Calculated properties

A carbon-for-nitrogen substitution (C_N) (site 5 of 5) in Sc3In3Ga2N8 (C2/m) (1 in 24) was studied in r²SCAN, where its substitution energy equals 3.46 eV. A tin-for-gallium substitution (Sn_Ga) in Co2Ga2Ge (P-3m1) (1 in 12) was studied in MACE-MPA-0 (machine-learned potential), where its substitution energy equals 0.49 eV. Within LDA, an arsenic-for-selenium substitution (As_Se) (site 1 of 3) in Pb4Sn3S4Se3 (Cm) (1 in 9) (remark: doubtful: it includes the strain energy of another functional's geometry) is found to have a substitution energy of 1.24 eV. A selenium-for-oxygen substitution (Se_O) (site 5 of 6) in bismuth tetratitanate (Bi2Ti4O11) (P-1) (1 in 22) was studied in mBEEF (remark: doubtful: it includes the strain energy of another functional's geometry), where its substitution energy equals 5.06 eV. V substituting for Ti (next to 3 C) in Ti4Ga2CN (P-3m1) (1 in 16) was studied in r2SCAN+SOC (remark: doubtful: it includes the strain energy of another functional's geometry), where its substitution energy equals 0.51 eV. Within r²SCAN, a tin-for-magnesium substitution (Sn_Mg) in MgYAl4 (P-3m1) (1 in 6) is found to have a substitution energy of 0.59 eV. P substituting for S (next to 3 Re) in Re3SnS4Te4 (R3m) (1 in 16) was studied in r²SCAN, where its substitution energy equals 0.74 eV. Within PET-OMat-S+D3(BJ) (machine-learned potential), a nitrogen-for-sulfur substitution (N_S) (site 2 of 4) in HfTiS2Se2 (P3m1) (1 in 12) is found to have a substitution energy of 0.86 eV. A cadmium-for-zinc substitution (Cd_Zn) in β-zinc(II) oxalate (1 in 4) was studied in SevenNet-0+D3(BJ) (machine-learned potential), where its substitution energy equals 0.39 eV. A cadmium-for-gallium substitution (Cd_Ga) (site 4 of 6) in Ga3P2As (P3m1) (1 in 18) was studied in r²SCAN, where its substitution energy equals 1.30 eV. Within r²SCAN, Pb substituting for Sn in Ag2ZnSnS4 (I-4) (1 in 4) is found to have a substitution energy of 1.04 eV. A tin-for-antimony substitution (Sn_Sb) in La6RhSb2 (P31m) (1 in 6) was studied in OFR2 (remark: doubtful: it includes the strain energy of another functional's geometry), where its substitution energy equals 0.95 eV. A ruthenium-for-tantalum substitution (Ru_Ta) in sodium tetrathiotantalate (Na3TaS4) (I-42m) (1 in 5) was studied in GGA-PBEsol, where its substitution energy equals 4.35 eV. Within SevenNet-l3i5 (machine-learned potential), a gallium-for-aluminum substitution (Ga_Al) (10-fold site) in FeAl3Si2 (Pbcn) (1 in 12) is found to have a substitution energy of 0.45 eV. Within r²SCAN, a sulfur-for-iodine substitution (S_I) (site 2 of 2) in InSnI3 (Cmcm) (1 in 18) is found to have a substitution energy of 0.80 eV. Within GGA-PBEsol, an aluminum-for-indium substitution (Al_In) in Ag7In (Fm-3m) (1 in 4) is found to have a substitution energy of -0.12 eV. Within MACE-MPA-0 (machine-learned potential), K substituting for Ba in BaPtGaSn2 (I4mm) (1 in 5) is found to have a substitution energy of 1.50 eV. Within r²SCAN, substitutional tin (Sn_B) (6-fold site) in α-elemental boron (R-3m) (1 in 48) is found to have a substitution energy of 7.87 eV. A bromine-for-sulfur substitution (Br_S) in spinel Lu2FeS4 (1 in 16) was studied in GGA-PBEsol, where its substitution energy equals 0.17 eV. Within HSE06, a scandium-for-yttrium substitution (Sc_Y) in Y2Co3Ge (R-3m) (1 in 8) is found to have a substitution energy of -0.37 eV. B substituting for C in Hf3AlCN (P-3m1) (1 in 8) was studied in SG4 (remark: doubtful: it includes the strain energy of another functional's geometry), where its substitution energy equals 1.37 eV. Within MS-PBEl, a copper-for-nickel substitution (Cu_Ni) in Cu3Au-type Ni3Sn (1 in 24) (remark: doubtful: it includes the strain energy of another functional's geometry) is found to have a substitution energy of 0.18 eV. Within GGA-PBEsol, a potassium-for-strontium substitution (K_Sr) in SrZn5 (P6/mmm) (1 in 6) is found to have a substitution energy of 1.66 eV. Within r²SCAN, a palladium-for-nickel substitution (Pd_Ni) in Sc5Ni2Sn (Fmmm) (1 in 8) is found to have a substitution energy of -0.88 eV. Within HSE06, a zinc-for-copper substitution (Zn_Cu) in AgCuInGaSe4 (I-4) (1 in 4) is found to have a substitution energy of 0.46 eV. A boron-for-oxygen substitution (B_O) in Y6In2CO (Fm-3m) (1 in 4) was studied in MACE-MPA-0 (machine-learned potential), where its substitution energy equals 6.41 eV. Within r²SCAN, a vanadium-for-tantalum substitution (next to 12 Co) in Ta3RhCo8 (P2/m) (1 in 6) is found to have a substitution energy of 0.51 eV. A cadmium-for-magnesium substitution (Cd_Mg) in Sr2MgAg (Fm-3m) (1 in 8) was studied in PET-OMat-S (machine-learned potential), where its substitution energy equals -0.64 eV. A gold-for-magnesium substitution (Au_Mg) in MgCdS2 (P-4m2) (1 in 8) was studied in r²SCAN, where its substitution energy equals 4.44 eV. An antimony-for-arsenic substitution (Sb_As) in La2AsSe (I41/amd) (1 in 8) was studied in HSE06, where its substitution energy equals 0.88 eV. Within SevenNet-0 (machine-learned potential), a cobalt-for-silver substitution (Co_Ag) in BaScAgS2Se (Cmcm) (1 in 6) is found to have a substitution energy of -0.10 eV. A palladium-for-silver substitution (Pd_Ag) (6-fold site) in Ca3Ag8 (Im-3m) (1 in 32) was studied in HSE06, where its substitution energy equals -0.65 eV.